First-principles data

Within MACE-MPA-0 (machine-learned potential), the (0001) surface of MnPt3Sb8 (R-3) (11.1 Å film) (remark: not the ground state) is found to have a surface energy of 0.8 J/m^2. the BCCoLa (100) surface (#129) (film thickness 9.3 Å) was studied in PET-OMat-S (machine-learned potential), where its surface energy equals 1.3 J/m^2. Within r2SCAN+SOC, a (10-10) slab of La3In2Ga intermetallic (#164) (film thickness 14.1 Å) (remark: doubtful: it includes the strain energy of another functional's geometry) is found to have a surface energy of 0.9 J/m^2. the AlAs5BGa3 (100) surface (#44) (film thickness 7.7 Å) was studied in r2SCAN+D3(BJ), where its surface energy equals 0.9 J/m^2. A (110) slab of strontium calcium silicide (SrCaSi) (#216) (film thickness 5.2 Å) was studied in MACE-MPA-0 (machine-learned potential), where its surface energy equals 0.6 J/m^2. The (110) surface of ScAuCuGa (F-43m) (11.2 Å film) was studied in DFT-PBEsol, where its surface energy equals 1.3 J/m^2. Within PET-OMat-S (machine-learned potential), the (100) surface of LaOsGe3 (I4mm) (13.2 Å film) is found to have a surface energy of 1.1 J/m^2. Within SevenNet-l3i5 (machine-learned potential), the N2OTi6 (10-10) surface (#162) (film thickness 4.5 Å) is found to have a surface energy of 1.8 J/m^2. A (111) slab of nickel zinc carbide (Ni6Zn2C) (#225) (film thickness 4.2 Å) was studied in PET-OMat-S (machine-learned potential), where its surface energy equals 1.7 J/m^2. A (001) slab of hafnium tantalum carbide (Hf2Ta2C3) (#12) (film thickness 15.9 Å) was studied in DFT-HSE06 (remark: doubtful: it includes the strain energy of another functional's geometry), where its surface energy equals 2.6 J/m^2. The (110) surface of K2LiInAs2 (Cmce) (14.8 Å film) was studied in DFT-PBEsol, where its surface energy equals 0.5 J/m^2. the AsBa4Br5 (100) surface (#71) (film thickness 9.7 Å) was studied in WC (remark: doubtful: it includes the strain energy of another functional's geometry), where its surface energy equals 0.4 J/m^2. Within MACE-MPA-0 (machine-learned potential), a (110) slab of Fe2AgAl3 intermetallic (#123) (film thickness 8.1 Å) is found to have a surface energy of 1.5 J/m^2. the titanium monosulfide (11-20) surface (#194) (film thickness 11.2 Å) was studied in AM05 (remark: doubtful: it includes the strain energy of another functional's geometry), where its surface energy equals 1.4 J/m^2. Within optPBE-vdW, a (10-11) slab of magnesium zinc nitride (MgZn2N2) (#164) (film thickness 10.2 Å) (remark: doubtful: it includes the strain energy of another functional's geometry) is found to have a surface energy of 0.9 J/m^2. A (010) slab of W4Ni3 intermetallic (#8) (film thickness 6.6 Å) was studied in DFT-r2SCAN (remark: doubtful: the cell's symmetry or starting geometry may have kept it from a lower structure), where its surface energy equals 2.9 J/m^2.